Calculated properties

Task: estimate the r2SCAN result for SrCu2O2 (I41/amd) (at 300 K).
Answer: median free path (heat carriers) 9.4 nm, median speed (heat carriers) 1.9 km/s and median lifetime (heat carriers) 4.8 ps

Task: estimate the r2SCAN+U result for BaV(PO₄)₂ (#12) (T = 300 K).
Answer: median free path (heat carriers) 3.8 nm, median speed (heat carriers) 2.7 km/s and median lifetime (heat carriers) 1.4 ps

Q: What does r2SCAN+rVV10 give for CdZnSe₂ (#115) (T = 300 K)?
A: The median free path (heat carriers) is 96 nm, the median speed (heat carriers) is 1.9 km/s and the median lifetime (heat carriers) is 51 ps.

Task: estimate the r2SCAN+U result for Y₂NiPdO₆ (#14) (T = 600 K).
Answer: median free path (heat carriers) 14 nm, median speed (heat carriers) 3.1 km/s and median lifetime (heat carriers) 3.1 ps

Q: What does r2SCAN+rVV10 give for Al₂SeS₂ (#109) (T = 300 K)?
A: The median free path (heat carriers) is 91 nm, the median speed (heat carriers) is 2.4 km/s and the median lifetime (heat carriers) is 31 ps.

Q: What does r2SCAN give for ilmenite NaSbO3 (R-3) (at 600 K)?
A: The median free path (heat carriers) is 17 nm, the median speed (heat carriers) is 3.3 km/s and the median lifetime (heat carriers) is 5.0 ps.

Q: What does r2SCAN+rVV10 give for SiTe₂ (#14) (T = 600 K)?
A: The median free path (heat carriers) is 8.6 nm, the median speed (heat carriers) is 1.2 km/s and the median lifetime (heat carriers) is 6.3 ps.

Task: estimate the r2SCAN result for AgAuIn₂O₄ (#187) (T = 600 K).
Answer: median free path (heat carriers) 40 nm, median speed (heat carriers) 2.6 km/s and median lifetime (heat carriers) 13 ps

Q: What does r2SCAN give for Y₂ScAlO₆ (#14) (T = 300 K)?
A: The median free path (heat carriers) is 58 nm, the median speed (heat carriers) is 4.0 km/s and the median lifetime (heat carriers) is 10 ps.

Task: estimate the r2SCAN+rVV10 result for CdSe (R3m) (at 300 K).
Answer: median free path (heat carriers) 88 nm, median speed (heat carriers) 1.5 km/s and median lifetime (heat carriers) 54 ps

Q: What does r2SCAN+U give for ZnMn₂GeO₆ (#146) (T = 300 K)?
A: The median free path (heat carriers) is 46 nm, the median speed (heat carriers) is 3.6 km/s and the median lifetime (heat carriers) is 11 ps.

Q: What does r2SCAN give for MgAs₄ (#92) (T = 600 K)?
A: The median free path (heat carriers) is 20 nm, the median speed (heat carriers) is 2.1 km/s and the median lifetime (heat carriers) is 9.4 ps.

Task: estimate the r2SCAN result for ErPdSb (F-43m) (at 600 K).
Answer: median free path (heat carriers) 15 nm, median speed (heat carriers) 2.1 km/s and median lifetime (heat carriers) 6.8 ps

Q: What does r2SCAN give for MgZnO₂ (#156) (T = 600 K)?
A: The median free path (heat carriers) is 4.2 nm, the median speed (heat carriers) is 3.3 km/s and the median lifetime (heat carriers) is 1.2 ps.

Task: estimate the r2SCAN+rVV10 result for BaMgBiF (#129) (T = 300 K).
Answer: median free path (heat carriers) 23 nm, median speed (heat carriers) 1.7 km/s and median lifetime (heat carriers) 14 ps

Task: estimate the r2SCAN result for SrGeN₂ (#15) (T = 600 K).
Answer: median free path (heat carriers) 4.0 nm, median speed (heat carriers) 2.5 km/s and median lifetime (heat carriers) 1.7 ps